First-principles data

LAK on r2SCAN geometries run on amorphous In-Zn-O with In:Zn = 1:1, In atom (neighbours O at 2.11, 2.15, 2.26 and 2.28 Å; H at 1.76 Å; nearest metal Zn at 3.00 Å; 1.76 Å from the defect) at an O vacancy holding one H (charge +1; as H on metal; the missing O was bonded to 3 In and 1 Zn; nearest metals In at 2.0 Å, In at 2.3 Å, In at 2.5 Å, Zn at 2.6 Å and Zn at 2.6 Å) (remark: such values missed their lab check, which had only other elements; a learned potential made the glass) finished: ¹¹⁵In quadrupolar coupling constant C_Q = -256 MHz, electric-field-gradient (EFG) asymmetry η = 0.52
RPBE ΔSCF on r2SCAN+rVV10 geometries run on clean Mo(110), C atom (in C6H14N; bonded to 3 H and C; one of 4 alike) of the adsorbed product of the step SiH3(NiPr2) → SiH3* + NiPr2*, coverage 0.89 per nm² (remark: its lab check passed, but had no case like this; the product may have lower forms) finished: C 1s BE (vs. E_F, one-point calibration to experiment) = 284.99 eV
DFT (LDA) run on 5-layer WS2 with AbA BcB CaC AbA BcB stacking, sites lettered from the bottom, anions in capitals (remark: not checked against measurements) finished: atom-averaged electrostatic potential of layer 2 minus that of layer 1 (counting from the bottom) = -66.7 mV, atom-averaged electrostatic potential of layer 3 minus that of layer 2 (counting from the bottom) = -78.6 mV, atom-averaged electrostatic potential of layer 4 minus that of layer 3 (counting from the bottom) = -78.5 mV, atom-averaged electrostatic potential of layer 5 minus that of layer 4 (counting from the bottom) = -90.9 mV
r2SCAN-D4/SMD//B3LYP-D4 with no outer waters run on ligand exchange [Co(H2O)6]²⁺ + C3H5NO2S²⁻ ⇄ [Co(C3H5NO2S)(H2O)3]⁰ + 3 H2O in aqueous medium, ligand, in any protonation state: L-cysteinate (remark: the same calculation in ωB97M-V/SMD missed its lab check; the method's mean absolute error on like measurements is 8.8 log units) finished: decadic logarithm of the complexation constant at 25 °C = 28.7
DFT (PBEsol) run on (Y, Ta) co-doped monoclinic Hf0.5Zr0.5O2 (P21/c) with 6.25% Y and 6.25% Ta on the cation sites, stress-free, one quasi-random Hf14Zr14Y2Ta2O64 cell finished: mean strain-clamped static permittivity, electronic plus ionic = 19.9, lowest principal clamped static permittivity ε^S = 16.2, intermediate principal static κ at fixed strain = 20.7, maximum principal static dielectric constant, strain-clamped = 22.7
HSE06 ΔSCF on r2SCAN geometries run on amorphous Ga-Zn-O with Ga:Zn = 1:5, Zn atom (neighbours O at 1.82, 1.89 and 1.95 Å; nearest metal Ga at 2.66 Å; 2.43 Å from the defect) at an O vacancy (charge +2; the missing O was bonded to 4 Zn; nearest metals Zn at 2.4 Å, Zn at 2.5 Å, Zn at 2.5 Å, Zn at 2.7 Å and Zn at 3.6 Å) (remark: not checked against measurements; a learned potential made the glass; without the cell's charged background, about 0.2 eV higher per unit of positive charge) finished: XPS chemical shift ΔE_b of the Zn 2p level relative to its mean in the defect-free film = 1.28 eV
r2SCAN with semicore states run on In2O3 (amorphous), In atom (bonded to 6 O at 2.11 to 2.31 Å), defect-free, quenched sample 4 (remark: such values missed their lab check, which had only other elements; a learned potential made the glass) finished: ¹¹⁵In quadrupolar coupling constant C_Q = 152 MHz
optB88-vdW//rev-vdW-DF2 run on reaction Ru(hfac)(CO)* → Ru(hfac)* + CO* on Ru(0001), hfac: hexafluoroacetylacetonate (remark: the same calculation in rev-vdW-DF2 missed its lab check) finished: energy barrier for the surface reaction from the adsorbed initial state = 0.34 eV
r2SCAN+rVV10 run on H-terminated Si(100)-(2×1), one H per surface dimer atom, reaction SiH3Me → SiH2Me* + H* (opening one of the surface's Si-Si bonds; SiH3Me = methylsilane), 1.18 nm² cell finished: length of the new Si-Si bond in the product = 2.36 Å, r(H–Si) for the bond formed, product structure = 1.49 Å
ωB97X-D3(BJ) run on gaseous VO(OH)3⁺, doublet, cation of: trihydroxooxovanadium finished: lowest spin population of any hydroxido ligand from Hirshfeld analysis = 0.00, highest hydroxo-ligand spin population (Hirshfeld) = 0.93
B2GP-PLYP-D3(BJ)//ωB97X-D3(BJ) run on gas-phase dissociation Si(NH2)(OMe) → Si(NH2) + OCH3 (remark: not checked against measurements) finished: bond dissociation energy (BDE) at 0 K = 4.60 eV
HSE06 on r2SCAN+rVV10 geometries run on unsupported w-AlN(0001) film (P6_3mc, 3 cation layers), 2×2 cell, with 3 × (OH⁻ added on the positive face and H⁺ added on the negative face) per 33 Å² cell (remark: not checked against measurements; sensitive to the arrangement of H; the k-mesh can miss a band edge) finished: electron affinity (EA) based on the bulk conduction band edge, on the face with positive polarisation charge = 0.31 eV, bulk-referenced electron affinity (negative polarization face) = -0.54 eV
DD-RSH-CAM run on t-zirconium dioxide, Na in an interstitial position (Na_i) (remark: a lower state may be missing; this method missed its lab check on levels) finished: 0–0 transition energy for hole capture starting from charge state 0 = 6.10 eV, lattice relaxation energy for hole capture by the 0 charge state = 0.92 eV, mean phonon energy ħω for hole capture at q = 0 = 71 meV, lower limit of the Huang-Rhys parameter for hole capture at q = 0 = 12.9, crossing-point barrier for nonradiative multiphonon hole capture by the center in charge state 0 = 7.33 eV, PL peak position for radiative hole capture by the 0 charge state = 5.19 eV
ωB97M-V//r2SCAN+rVV10 run on non-crystalline SiO2 with 4.1 surface OH groups per square nanometer, reaction [C4H12NSi]* + Ru(C6H6)(chd) → [C4H12NSi]Ru(C6H6)* + chd (Ru(C6H6)(chd) = (benzene)(1,3-cyclohexadiene)ruthenium) at a full inhibitor layer of bis(dimethylamino)dimethylsilane (bound by SiMe2(NMe2)2 + H* → SiC4H12N* + C2H7N; 2.1 per nm²), 1.45 nm² cell (remark: not checked against measurements; from a constrained structure, not a true saddle; one patch of a glass that a learned potential made; the slab has a lower form; the true top may be higher) finished: TS energy relative to separated reactants = 2.42 eV, activation energy E_a referenced to the adsorbed state = 3.36 eV
r2SCAN + a wind-force scattering model run on Zr2Si (I4/mcm), jump of one host Zr atom into a neighboring Zr vacancy, 2.96 Å jump with fractional vector -0.32, -0.32, 0 (remark: this method missed its lab check; rough, as the atom's moment jumps along the path; not relaxed in its magnetic state; its sign is often wrong in transition metals) finished: electron-wind coefficient K = Z*_wind ρ for current along the jump (negative for a push along the electron flow) = 271 μΩ-cm
scalar-relativistic PBE0 run on an isolated pair of neutral Ni and I atoms, lowest electronic state found, classical scattering by the repulsive part of the potential, by centre-of-mass energy (remark: not checked against measurements) finished: transport cross section at 100 eV = 4.31 Å², transport cross section at 300 eV = 2.78 Å², transport cross section at 1000 eV = 1.55 Å², transport cross section at 3000 eV = 0.817 Å²
hybrid DFT (HSE06) run on polar orthorhombic (Pca21) ZrO2 with Mg on 3.12% of the cation sites and Ta on 6.25% of the cation sites, stress-free, one quasi-random Zr29Ta2MgO64 cell finished: mean strain-clamped static permittivity, electronic plus ionic = 25.1, ε_aa(0) at fixed strain, a being the long axis = 21.1, static relative permittivity ε_r along the b axis at constant strain = 27.3, polar-axis (c) static dielectric constant, strain-clamped = 26.9
DFT (r2SCAN) run on amorphous oxide with a metal composition of In:Ga:Zn = 1:1:2, Zn atom (neighbours O at 1.87, 1.96, 1.99 and 2.01 Å; nearest metal Zn at 2.90 Å; 2.32 Å from the defect) at an O vacancy (charge +1; the missing O was bonded to 1 In, 1 Ga and 2 Zn; nearest metals In at 1.6 Å, Zn at 2.3 Å, Zn at 2.5 Å, Ga at 2.7 Å and Zn at 3.5 Å) (remark: a learned potential made the glass; this form is never the stable one in HSE06) finished: s contribution to the local spin moment in the PAW sphere = -0.002 electrons, p-orbital spin population in the atom's PAW sphere = -0.002 electrons, l = 2 spin population in the atom's PAW augmentation sphere = 0.007 electrons
transition-state theory on r2SCAN+rVV10 run on single Ir adatom at an A-type step on Ir(111) with Mg in every other edge site (remark: this method missed its lab check on barriers; the adatom is metastable, as it's lower once it enters or rearranges the surface; the added element's arrangement is assumed; the prefactor is assumed, and may be tenfold off) finished: step-edge exchange rate per path for adatom descent at 25 °C = 2.3e+09 s⁻¹, step-edge exchange rate per path for adatom descent at 100 °C = 9.3e+09 s⁻¹, step-edge exchange rate per path for adatom descent at 250 °C = 4.7e+10 s⁻¹, step-edge exchange rate per path for adatom descent at 400 °C = 1.2e+11 s⁻¹
LAK on r2SCAN geometries run on amorphous oxide with a metal composition of In:Ga:Zn = 1:2:1, In atom (neighbours O at 2.10, 2.21, 2.28 and 2.46 Å; nearest metal Ga at 2.87 Å; 2.55 Å from the defect) with the most spin in its sphere at an O vacancy holding one H (charge 0; as H on metal; the missing O was bonded to 1 In and 2 Ga; nearest metals Ga at 1.9 Å, In at 2.6 Å, Ga at 2.7 Å, In at 3.0 Å and In at 3.6 Å) (remark: a learned potential made the glass; this form is never the stable one in HSE06) finished: s contribution to the local spin moment in the PAW sphere = 0.244 electrons, p-orbital spin population in the atom's PAW sphere = 0.097 electrons, l = 2 spin population in the atom's PAW augmentation sphere = -0.009 electrons
RPBE at r2SCAN's lattice run on C (Fd-3m), interstitial O, charge 0, C2 symmetry, local vibrational mode: the 2nd highest of 2 found about its light atoms, mostly of atoms other than the defect's O finished: harmonic vibrational frequency = 1447 cm⁻¹
r2SCAN+rVV10 on rescaled rev-vdW-DF2 geometries run on Mo3Si(110) slab with one Ru atom substituted at the Mo site 2.4 Å below its Si-terminated surface (remark: the same calculation in rev-vdW-DF2 missed its lab check on pure metals) finished: substitution energy E_sub (Ru on the Mo site, elemental solid reference states) = 0.32 eV, segregation energy relative to the equivalent site 4.1 Å below the surface (negative if this site is favored) = -0.15 eV
PBE0-D3(BJ)//ωB97X-D3(BJ) run on gaseous TaEtCl, name: chloro(ethyl)tantalum (remark: a ground state's spin is unsure) finished: quartet-state electronic energy with respect to the doublet state = -0.05 eV
DFT (PBEsol) run on hydroxylated (-111) face of monoclinic-phase HfO2 with singly coordinated OH at 2.3 nm⁻², bridging OH at 2.3 nm⁻² and molecular H2O at 2.3 nm⁻², band of the bend of OH bonded to two Hf (mixed with the wag of OH2 bonded to Hf; bend of OH bonded to Hf; the lower in wavenumber of 2 such; 5 modes per cell), 1.3 nm² cell (remark: such values missed their lab check in r2SCAN+rVV10) finished: intensity-weighted band centre (harmonic) = 782 cm⁻¹
DFT (r2SCAN) run on non-crystalline InGaZnO4 formed by cooling at 270 kelvin per picosecond, O atom (bonded to 1 In and 2 Ga; 3.77 Å from the defect) at an O vacancy (charge +2; the missing O was bonded to 2 Ga and 1 Zn; nearest metals Ga at 2.1 Å, Ga at 2.7 Å, Zn at 2.7 Å, Ga at 3.4 Å and Zn at 3.9 Å) (remark: not checked against measurements; a learned potential made the glass; without the cell's charged background, about 0.2 eV higher per unit of positive charge; with the core hole its sign may differ) finished: O 1s XPS binding energy shift (initial-state approximation) referenced to the mean of all O sites in the defect-free film = 0.36 eV, initial-state chemical shift of the O 1s XPS binding energy from the same atom's defect-free value = 0.10 eV
DFT (r2SCAN) run on wurtzite Al0.83Sc0.17N with In on 16.7% of the cation sites, stress-free, one quasi-random Al32Sc8In8N48 cell, uniform polarization reversal through the layered hexagonal structure (remark: not checked against measurements) finished: polarization switching barrier = 227.4 meV per formula unit, energy difference between the reversed and initial states at fixed dopant positions = 0.0 meV per formula unit, spontaneous polarization P_s (half the switched charge along c) = 120.6 μC/cm²
r2SCAN+rVV10 run on wurtzite GaN with La on 8.33% of the cation sites, (0001) film at -2% biaxial strain, one quasi-random Ga44La4N48 cell finished: average Born effective charge of Ga perpendicular to the c axis = 2.64 e, mean Born dynamical charge of Ga along [0001] or [001] (c axis) = 2.80 e, average Born effective charge of La perpendicular to the c axis = 3.92 e, mean Born dynamical charge of La along [0001] or [001] (c axis) = 4.09 e, average Born effective charge of N perpendicular to the c axis = -2.75 e, mean Born dynamical charge of N along [0001] or [001] (c axis) = -2.91 e
transition-state theory on optB88-vdW//r2SCAN+rVV10 (no better than guessing on published processes) run on clean (110) surface of tungsten in comparison with amorphous SiO2 bearing 4.1 OH per square nanometer, initial uptake of triethylaluminium after the inhibitor (dimethylamino)trimethylsilane (100 Pa; a layer with a one-molecule gap in each cell wherever it stays), precursor at 10 Pa (remark: r2SCAN+rVV10 missed its lab check on sticking probabilities; first steps on ideal surfaces, not a film's selectivity; one patch of a glass that a learned potential made; the slab has a lower form; this approach missed its lab check on selectivity; uptake on SiO2 may be too high; uptake on W(110) may be too high) finished: log10[uptake rate on W(110) / uptake rate on SiO2] at 150 °C = 0.7, log10[uptake rate on W(110) / uptake rate on SiO2] at 250 °C = 1.7
r2SCAN+rVV10 run on (Al, Ta) co-doped anatase TiO2 (2 Al_Ti + 2 Ta_Ti in 8 f.u.), lowest arrangement found, stress-free, space group C222, the ideal anatase cell's axes a ≤ b (remark: this method missed its lab check) finished: ω_soft (E ∥ a) = 226 cm⁻¹, b-axis soft-mode frequency = 226 cm⁻¹, soft-mode wavenumber along c = 371 cm⁻¹, soft-mode share of the a-axis lattice permittivity = 0.27, soft-mode fraction of the ionic dielectric constant along b = 0.27, soft-mode fraction of the ionic dielectric tensor component ε_ion,cc = 0.77
r2SCAN+rVV10//rev-vdW-DF2 run on the reaction SiHF* → SiH* + F* on Si-terminated C49-TiSi2(021) (axes a < c < b) (remark: not checked against measurements) finished: ΔE of reaction with adsorbates at infinite separation = -0.29 eV
HSE06 on r2SCAN+rVV10 geometries run on (Li, V) co-doped layered hexagonal AlN with 16.7% Li and 16.7% V on the cation sites, layers held flat, stress-free, one quasi-random Al32Li8V8N48 cell (remark: not checked against measurements; an electronic state is unsure) finished: valence band offset relative to the wurtzite phase (anion-aligned) = -0.28 eV, conduction band minimum relative to that of the wurtzite phase, anion-aligned = -0.13 eV
RPBE + Boltzmann transport with electron-phonon scattering run on rock salt yttrium arsenide (remark: the same calculation in r2SCAN missed its lab check) finished: phonon-limited electrical resistivity at 295 K = 30.7 μΩ-cm, electron mean free path λ at 295 K, from the ρλ product and the phonon-limited resistivity = 24.4 nm